Calculated properties

BEEF-vdW on rev-vdW-DF2 geometries predicts that an ordered monolayer of the alcohol C8H18O (R-OH → RO* + H*, R = octyl, H* on a surface anion) on clean wz-ZnO(10$\bar{1}$0) surface (remark: not checked against measurements; a small difference, which magnifies errors; at one density or more, protons moved, so the layer isn't quite the equation's product) has a grafting energy per additional molecule between grafting densities of 2.98 and 3.98 nm⁻² (negative = favourable) of -1.6 eV and a grafting energy per additional molecule between grafting densities of 3.98 and 4.47 nm⁻² (negative = favourable) of -1.2 eV.
rev-vdW-DF2 gives an ordered monolayer of the sulfonic acid C18H38O3S (R-SO3H → RSO3* + H*, R = octadecyl, H* on a surface anion) on clean rutile SnO$_{2}$(110) (remark: not checked against measurements; sensitive to the slab's thickness; a small difference, which magnifies errors) a grafting energy per additional molecule between grafting densities of 2.33 and 3.11 nm⁻² (negative = favourable) of -3.2 eV.